Simulation summary

Compound & Space group & Case & experiment & Method & Remark & Result \\
\hline
litharge (PbO) & - & neutral Pb monovacancy, -1.5% biaxial strain in the (001) plane, 32-atom supercell & - & rev-vdW-DF2 & - & avg. 1NN radial relaxation around the defect (+ outward, − inward) 0.225 Å; greatest distance moved by any host atom 0.229 Å \\
TiSnS4 & P2/m & two-dimensional structure, 1L nanosheet & - & PBE+D3(BJ) & - & ionization potential 6.3 eV \\
SnGe2SeTe2 & P3m1 & neutral Te-on-Ge antisite (next to 6 Te), 24-atom simulation cell & - & rev-vdW-DF2 & doubtful: the moment doesn't fit the electron count, so bands are partly filled on this k-mesh & M_tot per cell 1.584 Bohr magnetons; largest atomic spin magnetic moment 0.299 Bohr magnetons \\
ordered LiCl0.75Br0.25 & R-3m & (11-20) facet, 9.3 Å thick & - & r2SCAN+D3(BJ) & - & CBM depth below vacuum 1.3 eV \\
rhombohedral Al4C3 & - & (11-20) facet, 8.4 Å thick & - & DFT (LDA) & - & CBM depth below vacuum 4.0 eV \\
θ-Al2O3 & C2/m & (100) facet, 5.8 Å thick & Al2O3 (phase not stated): mean surface energy 0.905 J/m² (face) & DFT-PBE & - & surface energy γ 0.6 J m-2 \\
KCaCO3F & P-6m2 & (11-20) facet, 7.7 Å thick & - & vdW-DF2 & - & ionization potential 5.9 eV \\
GeSi5 & Imm2 & (100) facet, hydrogen-terminated film, 7.8 Å thick & - & DFT (LDA) & - & CBM depth below vacuum 3.7 eV \\